Simulation summary

crystal & space group & system & method & work function [eV] \\
\hline
Hf2Ti2N3 & C2/m & (001) surface, 5.1 Å film & PBEsol & 3.68 \\
Ir4Co & - & (0001) film, about 11 Å thick ({111} on the underlying cubic axes), with Ru for the outermost Ir & LDA+SOC & 5.45 \\